First-principles data

At the r2SCAN level, the point defect Rh(i) in cubic GaAs (spin-polarized, total moment 1 μB at charge state 0 and 0 μB at charge state -1) (remark: this method missed its lab check) shows a (0/1-) CTL above the VBM of 0.71 eV and a (0/1-) CTL below the CBM of 0.25 eV.
At the HSE06 level, N(O)-Nb(Hf) in monoclinic HfO2 (lowest-energy configuration for each charge state) (remark: its two charges lie on unlike sites or axes; not checked against measurements) shows a (0/1-) CTL above the VBM of 4.32 eV, a pressure coefficient of ε(0/-1) − EV of 18 meV/GPa and a pressure coefficient of the depth of the (0/-1) charge transition level below the conduction band edge of -17 meV/GPa.
At the HISS level, the point defect Co(La) in A-La2O3 (spin-polarized, total moment 5 μB at charge state +1 and 4 μB at charge state 0) (remark: this method missed its lab check) shows a (1+/0) CTL above the VBM of 1.04 eV and a (1+/0) CTL below the CBM of 4.86 eV.
According to HSE06, the point defect Li(Al) in monoclinic ordered Sc0.125Al0.875N [Cm] (ordered compound, not a random alloy, Wyckoff site 2a, 4 × N at d_avg = 1.91 Å) (remark: the carriers may be the host's own; a charge may not be stable; the host's gap may be too narrow) has a (2+/1+) CTL above the VBM of 0.85 eV and a (2+/1+) CTL below the CBM of 4.50 eV.
According to DD-r2SCAN, the point defect As(Al) in alpha-Al2O3 (spin-polarized, total moment 0 μB at charge state 0 and 1 μB at charge state -1) has a (0/1-) CTL above the VBM of 6.90 eV and a (0/1-) CTL below the CBM of 3.25 eV.
At the HSE06 level, Al on Ge's site next to interstitial H in α-quartz GeO2 [P3121] (in its lowest form at each charge) (remark: not checked against measurements) shows a (1+/0) CTL above the VBM of 0.60 eV, a pressure coefficient of ε(+1/0) − EV of 24 meV/GPa and a pressure coefficient of the depth of the (+1/0) charge transition level below the conduction band edge of 32 meV/GPa.
According to r2SCAN, Ga(Si)-Ga(Si) in alpha-quartz SiO2 (lowest-energy configuration for each charge state) (remark: the pair may not be bound; not checked against measurements) has a (1-/2-) CTL above the VBM of 2.49 eV, a pressure coefficient of ε(-1/-2) − EV of -8 meV/GPa and a pressure coefficient of the depth of the (-1/-2) charge transition level below the conduction band edge of 101 meV/GPa.
According to r2SCAN, the point defect v(Hf) in ordered Hf0.5Zr0.5O2 [Pc] (spin-polarized, total moment 0 μB at charge state 0 and 1 μB at charge state -1) (remark: the same atoms are lower as another defect; this method missed its lab check) has a (0/1-) CTL above the VBM of 0.68 eV and a (0/1-) CTL below the CBM of 3.78 eV.
At the r2SCAN+rVV10 with HSE06 band edges level, the point defect W(i) in alpha-MoTe2 (remark: a lower state may be missing; spin-orbit coupling matters here, and is left out; less sure for a partly filled d or f shell; a charge may not be stable) shows a (2+/1+) CTL above the VBM of 0.20 eV and a (2+/1+) CTL below the CBM of 0.99 eV.
At the r2SCAN level, the point defect B(C) in 3C-SiC [F-43m] (spin-polarized, total moment 2 μB at charge state +1 and 1 μB at charge state 0) (remark: one charge would lose its carrier to a band; this method missed its lab check) shows a (1+/0) CTL above the VBM of -0.01 eV and a (1+/0) CTL below the CBM of 1.74 eV.
According to DD-r2SCAN, the point defect Sb(Hf) in hafnon (HfSiO4) (spin-polarized, total moment 0 μB at charge state -3 and 1 μB at charge state -4) (remark: one charge is never the lowest (negative U)) has a (3-/4-) CTL above the VBM of 7.42 eV and a (3-/4-) CTL below the CBM of 1.16 eV.
At the HSE06 level, the point defect Hf(Pb) in orthorhombic ZrPbO3 [Pbam] (at the 4g position with 4 O nearest neighbors at 2.50 Å on average) (remark: not converged with the cell's size; spin-orbit coupling matters here, and is left out; less sure for a partly filled d or f shell; the host's gap is unsure) shows a (0/1-) CTL above the VBM of 3.34 eV and a (0/1-) CTL below the CBM of 0.58 eV.
At the r2SCAN with HSE06 band edges level, the point defect Nb(Ta) in ferroelectric TaLiO3 [R3c] (remark: less sure for a partly filled d or f shell; the carriers may be the host's own; a charge may not be stable; the host's gap is unsure) shows a (3+/0) CTL above the VBM of 0.85 eV and a (3+/0) CTL below the CBM of 4.59 eV.
At the DD-RSH-CAM level, the point defect Re(Ge) in triclinic ordered GeSe0.25S0.75 [P-1] (ordered alloy, 2i site coordinated by 2 S and 1 Se, mean distance 2.48 Å) (remark: spin-orbit coupling matters here, and is left out; less sure for a partly filled d or f shell) shows a (1+/0) CTL above the VBM of 0.37 eV, a (1+/0) CTL below the CBM of 1.20 eV, a (0/1-) CTL above the VBM of 0.72 eV and a (0/1-) CTL below the CBM of 0.85 eV.
According to DD-RSH-CAM + a hydrogenic model with r2SCAN's band mass, Be on Ga's site in zinc-blende GaSb [F-43m] (remark: an unsure finite-size correction; spin-orbit coupling matters here, and is left out; this method missed its lab check) has a (0/1-) CTL above the VBM of 0.02 eV and a (0/1-) CTL below the CBM of 1.00 eV.
According to DD-RSH-CAM, the point defect Ar(i) in zinc-blende BN (remark: the carriers may be the host's own; a lower state may be missing; not converged with the cell's size; this method missed its lab check) has a (1+/0) CTL above the VBM of 3.60 eV, a (1+/0) CTL below the CBM of 2.94 eV, a (0/2-) CTL above the VBM of 5.33 eV and a (0/2-) CTL below the CBM of 1.21 eV.
According to HISS, the point defect Ag(C) in cubic C [Fd-3m] (spin-polarized, total moment 2 μB at charge state +1 and 3 μB at charge state 0) (remark: the spin is unsure; this method missed its lab check) has a (1+/0) CTL above the VBM of 1.66 eV and a (1+/0) CTL below the CBM of 4.36 eV.
According to HISS, the point defect Ta(Cd) in cubic CdTe (spin-polarized, total moment 0 μB at charge state +3 and 1 μB at charge state +2) (remark: this method missed its lab check) has a (3+/2+) CTL above the VBM of 0.17 eV and a (3+/2+) CTL below the CBM of 1.68 eV.
At the HSE06 level, v(Ge)-v(Ge) in zinc-blende Si0.5Ge0.5 (chemically ordered alloy, total spin moment of 0 μ_B in the 0 charge state and 1 μ_B in the -1 charge state) (remark: the same atoms are lower as another defect; the spin is unsure; may be a broken-symmetry spin state) shows a (0/1-) CTL above the VBM of 0.37 eV and a (0/1-) CTL below the CBM of 0.72 eV.
At the r2SCAN+rVV10 with HSE06 band edges level, the point defect P(Ge) in triclinic ordered GeSe0.75S0.25 [P-1] (ordered alloy, 2i site coordinated by 1 S and 2 Se, mean distance 2.53 Å) (remark: this method missed its lab check) shows a (1+/1-) CTL above the VBM of 0.85 eV and a (1+/1-) CTL below the CBM of 0.60 eV.
At the DD-RSH-CAM level, the point defect B(Se) in sphalerite ZnSe shows a (3+/0) CTL above the VBM of 1.08 eV and a (3+/0) CTL below the CBM of 2.00 eV.
According to r2SCAN+rVV10 on r2SCAN geometries, an extra Au atom in fluorosilicate glass (SiOF) with 7% F (mean over cells' lowest sites) (remark: not checked against measurements; the glass is a bond-switching model) has a (1+/0) CTL above the VBM of 3.26 eV and a (0/1-) CTL above the VBM of 3.94 eV.
According to HSE06, the point defect Sc(Al) in monoclinic Al7BN8 [Cm] (chemically ordered alloy, 4b site, 4 N neighbors, mean bond length 1.90 Å) (remark: less sure for a partly filled d or f shell; the host's gap may be too narrow) has a (2+/0) CTL above the VBM of 0.69 eV, a (2+/0) CTL below the CBM of 4.36 eV, a (0/1-) CTL above the VBM of 4.43 eV and a (0/1-) CTL below the CBM of 0.61 eV.
According to r2SCAN+rVV10 with HSE06 band edges + a hydrogenic model with r2SCAN's band mass, the point defect Ru(Bi) in monoclinic BiSbTe3 [P2/m] (ordered alloy) (remark: an unsure finite-size correction; spin-orbit coupling matters here, and is left out; less sure for a partly filled d or f shell; this method missed its lab check) has a (0/1-) CTL above the VBM of 0.00 eV and a (0/1-) CTL below the CBM of 0.60 eV.
At the HSE06 level, the point defect Ge(Se) in cubic ordered ZnSe0.25S0.75 [P-43m] (ordered alloy) (remark: the host's gap may be too narrow) shows a (1+/0) CTL above the VBM of 1.11 eV, a (1+/0) CTL below the CBM of 1.92 eV, a (0/1-) CTL above the VBM of 1.76 eV, a (0/1-) CTL below the CBM of 1.27 eV, a (1-/2-) CTL above the VBM of 2.47 eV and a (1-/2-) CTL below the CBM of 0.57 eV.
According to r2SCAN with HSE06 band edges, Se on O's site in Zn2SnO4 [P4122] (on the 8d site with 3 Zn + 1 Sn neighbours at a mean 2.04 Å) (remark: an unsure finite-size correction; the host's gap may be too narrow) has a (4+/2+) CTL above the VBM of 0.72 eV and a (4+/2+) CTL below the CBM of 2.55 eV.
At the HSE06 level, the point defect Pt(i) in hexagonal CdSe (remark: a lower state may be missing; spin-orbit coupling matters here, and is left out; less sure for a partly filled d or f shell; a charge may not be stable; this method missed its lab check) shows a (2+/1+) CTL above the VBM of 0.38 eV, a (2+/1+) CTL below the CBM of 1.21 eV, a (1+/0) CTL above the VBM of 0.58 eV and a (1+/0) CTL below the CBM of 1.01 eV.
At the HSE06 level, vanadium (V, which isn't a vacancy) on Ga's site in alpha-Ga2O3 [R-3c] (remark: less sure for a partly filled d or f shell; a charge may not be stable; the host's gap may be too narrow; this method missed its lab check) shows a (0/1-) CTL above the VBM of 4.62 eV and a (0/1-) CTL below the CBM of 0.02 eV.
At the r2SCAN level, Au on Si's site next to Te on Si's site in diamond cubic Si [Fd-3m] (in its lowest form at each charge) (remark: the spin is unsure) shows a (1+/0) CTL above the VBM of 0.29 eV, a pressure coefficient of ε(+1/0) − EV of 1 meV/GPa and a pressure coefficient of the depth of the (+1/0) charge transition level below the conduction band edge of -19 meV/GPa.
According to r2SCAN, Ca(Zr)-Ge(Zr) in monoclinic ZrO2 (lowest-energy configuration for each charge state) (remark: the pair may not be bound; its two charges lie on unlike sites or axes; not checked against measurements) has a (2-/4-) CTL above the VBM of 3.46 eV, a pressure coefficient of ε(-2/-4) − EV of 47 meV/GPa and a pressure coefficient of the depth of the (-2/-4) charge transition level below the conduction band edge of -46 meV/GPa.
According to DD-RSH-CAM, the point defect Cr(i) in tetragonal ordered In0.5Al0.5P [P-4m2] (remark: a lower state may be missing; less sure for a partly filled d or f shell; this method missed its lab check) has a (2+/1+) CTL above the VBM of 0.38 eV and a (2+/1+) CTL below the CBM of 1.99 eV.
Experimentally, ZnS (phase not stated) has a defect level above the valence band of 550 meV (for P, acceptor). According to r2SCAN with HSE06 band edges + a polaron self-interaction correction, P on S's site in zinc-blende ZnS [F-43m] (remark: may be too deep; the host's gap may be too narrow; this method missed its lab check) has a (0/1-) CTL above the VBM of 1.13 eV and a (0/1-) CTL below the CBM of 2.24 eV.